Calculated properties

| formula | system | theory | remark | log₁₀ of the net reaction rate per surface site (s⁻¹) at 150 °C, side reactions ignored | log₁₀ of the net reaction rate per surface site (s⁻¹) at 250 °C, side reactions ignored | log₁₀ of the net reaction rate per surface site (s⁻¹) at 350 °C, side reactions ignored | log₁₀ of the net reaction rate per surface site (s⁻¹) at 450 °C, side reactions ignored |
|---|---|---|---|---|---|---|---|
| bare TiN(100) | reaction SiMe2(tBu)(NMe2) → SiMe2(tBu)* + NMe2* (SiMe2(tBu)(NMe2) = (tert-butyl)(dimethylamino)dimethylsilane), 1.16 nm² cell, gas at 10 Pa | transition-state theory on r²SCAN+rVV10 | this method missed its lab check on sticking probabilities; the product can fall back, so it assumes a further step that takes 1 s | -9.2 | -9.0 | -9.9 | -10.6 |